Calculated properties

Compound, Symmetry, Theory, Result
Lu2HfIr3, P4/mmm, r2SCAN, interband ε2 (0.5 eV) 69; interband ε2 (0.75 eV) 35; interband ε2 (1 eV) 32; interband ε2 (1.25 eV) 31; interband ε2 (1.5 eV) 25; interband ε2 (2 eV) 13
Ca2Au2In, P4/mbm, r2SCAN, interband ε2 (0.5 eV) 73; interband ε2 (0.75 eV) 32; interband ε2 (1 eV) 24; interband ε2 (1.25 eV) 19; interband ε2 (1.5 eV) 13; interband ε2 (2 eV) 13
PtCuSb4, P21/c, r2SCAN, interband ε2 (0.5 eV) 41; interband ε2 (0.75 eV) 29; interband ε2 (1 eV) 37; interband ε2 (1.25 eV) 42; interband ε2 (1.5 eV) 38; interband ε2 (2 eV) 30
KYB12, Fm-3m, r2SCAN, interband ε2 (3 eV) 8.1; interband ε2 (5 eV) 7.6
SrMg2PtSi, I4mm, r2SCAN, interband ε2 (3 eV) 10; interband ε2 (5 eV) 4.1
Hf4ZnN2, Cmcm, r2SCAN, interband ε2 (0.5 eV) 32; interband ε2 (0.75 eV) 26; interband ε2 (1 eV) 19; interband ε2 (1.25 eV) 23; interband ε2 (1.5 eV) 24; interband ε2 (2 eV) 16
Ca3Ni4Ge4, I-43m, r2SCAN, interband ε2 (0.5 eV) 42; interband ε2 (0.75 eV) 21; interband ε2 (1 eV) 18; interband ε2 (1.25 eV) 19; interband ε2 (1.5 eV) 32; interband ε2 (2 eV) 17
Nb3In, P4/mmm, r2SCAN, interband ε2 (0.5 eV) 47; interband ε2 (0.75 eV) 37; interband ε2 (1 eV) 38; interband ε2 (1.25 eV) 40; interband ε2 (1.5 eV) 35; interband ε2 (2 eV) 31